Within r²SCAN+rVV10, tetragonal Ta3S2 [No. 139] is found to have an enthalpy of formation of -0.75 eV per atom.
rhombohedral Zr2PtAl3(01-12) surface [No. 166] was studied in r2SCAN, where its electron work function equals 3.91 eV.
tetragonal CaTlBi2(110) surface [No. 123] was studied in r²SCAN+rVV10, where its surface formation energy equals 0.55 J/m^2.
Within r²SCAN+rVV10, monoclinic Cu2HgGeTeSe3 [No. 8] is found to have a ρ of 6.58 g cm⁻³, a formation energy ΔEcp relative to the most competing phases of 25 meV atom⁻¹ and an atomization energy per atom of 3.20 eV per atom.
Ti2SnC MAX phase was studied in r2SCAN, where its elongation of the crystal's equilibrium form equals 1.21, its ECS flatness equals 1, its relative area of the most exposed facet family in the Wulff construction equals 46 %, its average surface energy of the equilibrium crystal shape equals 1.735 J/m^2, its formation energy of a 5 nm nanoparticle equals -0.594 eV per atom and its equilibrium morphology sphericity equals 0.94.
cubic Ca6RuO8 [No. 225] was studied in r2SCAN, where its bulk modulus B equals 113 GPa.
tetragonal Cu2BeSnTe4 [No. 82] was studied in the study of doping limits (r²SCAN, against HSE06's band edges), where its EC − EF at the n-type doping limit equals 0.279 eV and its p-type doping limit above the VBM equals -0.15 eV.
triclinic Mg7V9O16 [No. 2] was studied in HSE06, where its magnetic moment equals 0.09 μB/atom.